DFT results

r2SCAN gives FeB-type TiSi (Pnma) a longest Ti bond length in the first coordination shell of 2.753 Å.